Computed values

Task: estimate the r2SCAN and HSE06 result for CuO₁₄S₂Te₂Tm₂ (P1̄).
Answer: ε_inf 3.32, ε_ionic 6.13, index of refraction 1.82, birefringence 0.117, sub-bandgap reflectance 0.085 and electronic polarisability 28.4 Å³ per formula unit

Task: estimate the r2SCAN meta-GGA result for HgMg₄S₅ (R3m).
Answer: ε_inf 4.47, ε_ionic 3.76, index of refraction 2.11, birefringence 0.069, sub-bandgap reflectance 0.128 and electronic polarisability 29.9 Å³ per formula unit

Q: What does r2SCAN and r2SCAN+rVV10 give for As₂Cs₂Pd (Cmcm)?
A: The ε_inf is 6.99, the ε_ionic is 4.34, the index of refraction is 2.64, the birefringence is 0.657, the sub-bandgap reflectance is 0.204 and the electronic polarisability is 26.4 Å³ per formula unit.

Q: What does r2SCAN and r2SCAN+rVV10 give for KMgPO₄·6H₂O (Pmn2₁) (remark: has imaginary modes)?
A: The ε_inf is 2.23, the index of refraction is 1.49, the birefringence is 0.006, the sub-bandgap reflectance is 0.039, the electronic polarisability is 15.9 Å³ per formula unit and the highest polar longitudinal optical phonon frequency is 3527 cm⁻¹.

Q: What does HSE06 hybrid DFT give for Li₈O₆Ta (P1̄)?
A: The ε_inf is 3.29, the index of refraction is 1.81, the birefringence is 0.043, the sub-bandgap reflectance is 0.084 and the electronic polarisability is 13.4 Å³ per formula unit.

Task: estimate the HSE06 hybrid DFT result for half-Heusler BiHoNi.
Answer: ε_inf 17.7, index of refraction 4.21, birefringence 0.000, sub-bandgap reflectance 0.380 and electronic polarisability 13.3 Å³ per formula unit

Q: What does HSE06 hybrid DFT give for Rb3H6TeO6Cl3 (R-3c)?
A: The ε_inf is 2.37, the index of refraction is 1.54, the birefringence is 0.013, the sub-bandgap reflectance is 0.045 and the electronic polarisability is 24.3 Å³ per formula unit.

Q: What does HSE06 hybrid DFT give for RbC₄O₂N₂H₃S (rubidium 2-thiobarbiturate) (C2/m)?
A: The ε_inf is 2.92, the index of refraction is 1.71, the birefringence is 0.353, the sub-bandgap reflectance is 0.068 and the electronic polarisability is 15.7 Å³ per formula unit.

Task: estimate the r2SCAN+U and HSE06 result for CrOF3 (P41).
Answer: ε_inf 2.81, ε_ionic 3.46, index of refraction 1.67, birefringence 0.021, sub-bandgap reflectance 0.064 and electronic polarisability 5.28 Å³ per formula unit

Q: What does HSE06 hybrid DFT give for Sr2NdCu2NbO8 (I4/mcm)?
A: The ε_inf is 4.78, the index of refraction is 2.19, the birefringence is 0.150, the sub-bandgap reflectance is 0.139 and the electronic polarisability is 23.5 Å³ per formula unit.

Q: What does r2SCAN and r2SCAN+rVV10 give for Ag₂Se₃Si (Cc)?
A: The ε_inf is 7.69, the ε_ionic is 2.83, the index of refraction is 2.77, the birefringence is 0.288, the sub-bandgap reflectance is 0.221 and the electronic polarisability is 22.8 Å³ per formula unit.

Task: estimate the HSE06 hybrid DFT result for HKO₁₀P₃Sm (P1̄).
Answer: ε_inf 2.49, index of refraction 1.58, birefringence 0.038, sub-bandgap reflectance 0.050 and electronic polarisability 16.7 Å³ per formula unit

Q: What does r2SCAN+U and HSE06 give for Mg2NiO3 (P-3m1)?
A: The ε_inf is 3.49, the ε_ionic is 6.68, the index of refraction is 1.87, the birefringence is 0.032, the sub-bandgap reflectance is 0.091 and the electronic polarisability is 6.00 Å³ per formula unit.

Task: estimate the HSE06 hybrid DFT result for CaP₄Sr₂ (Fdd2).
Answer: ε_inf 7.96, index of refraction 2.82, birefringence 0.277, sub-bandgap reflectance 0.227 and electronic polarisability 28.8 Å³ per formula unit

Task: estimate the r2SCAN meta-GGA result for YZnF5 (C2/c).
Answer: ε_inf 2.21, ε_ionic 5.92, index of refraction 1.49, birefringence 0.019, sub-bandgap reflectance 0.038 and electronic polarisability 6.95 Å³ per formula unit

Task: estimate the r2SCAN meta-GGA result for Na₆P₄Pb₃S₁₆ (R3m).
Answer: ε_inf 5.10, ε_ionic 8.57, index of refraction 2.26, birefringence 0.109, sub-bandgap reflectance 0.149 and electronic polarisability 93.8 Å³ per formula unit

Q: What does HSE06 hybrid DFT give for Ca2ZnMoO6 (P21/c)?
A: The ε_inf is 4.59, the index of refraction is 2.14, the birefringence is 0.030, the sub-bandgap reflectance is 0.132 and the electronic polarisability is 15.0 Å³ per formula unit.

Q: What does HSE06 hybrid DFT give for Bi₂MgO₆Pt (P2₁/c)?
A: The ε_inf is 6.00, the index of refraction is 2.45, the birefringence is 0.252, the sub-bandgap reflectance is 0.177 and the electronic polarisability is 18.8 Å³ per formula unit.

Q: What does HSE06 hybrid DFT give for AgBiC₂O₆ (C2/c)?
A: The ε_inf is 3.42, the index of refraction is 1.85, the birefringence is 0.200, the sub-bandgap reflectance is 0.089 and the electronic polarisability is 14.0 Å³ per formula unit.

Task: estimate the HSE06 hybrid DFT result for Cl₄Cs₂Mg (Pnma).
Answer: ε_inf 2.45, index of refraction 1.56, birefringence 0.016, sub-bandgap reflectance 0.048 and electronic polarisability 18.1 Å³ per formula unit

Q: What does r2SCAN meta-GGA give for AuO₈RbSe₂ (C2/m)?
A: The ε_inf is 3.31, the ε_ionic is 3.20, the index of refraction is 1.82, the birefringence is 0.438, the sub-bandgap reflectance is 0.084 and the electronic polarisability is 19.7 Å³ per formula unit.

Task: estimate the HSE06 hybrid DFT result for F₆Hg₂Ni₂S (Fd3̄m).
Answer: ε_inf 3.38, index of refraction 1.84, birefringence 0.000, sub-bandgap reflectance 0.087 and electronic polarisability 16.3 Å³ per formula unit

Task: estimate the HSE06 hybrid DFT result for O₆ScVY₂ (R3).
Answer: ε_inf 4.19, index of refraction 2.05, birefringence 0.063, sub-bandgap reflectance 0.118 and electronic polarisability 15.1 Å³ per formula unit

Task: estimate the r2SCAN and r2SCAN+rVV10 result for 4H-SnSe2 (P63mc).
Answer: ε_inf 9.15, ε_ionic 7.17, index of refraction 3.03, birefringence 0.395, sub-bandgap reflectance 0.253 and electronic polarisability 13.8 Å³ per formula unit
In the lab, SnSe2 (CdI2 type, P-3m1) shows a size of the birefringence of 0.38 (single crystal, at 1000 nm). In the lab, SnSe2 (P-3m1) shows an electronic permittivity of 10.7 (in the basal plane, infrared reflectivity) and a refractive index of 2.88 (at 589 nm, least principal value).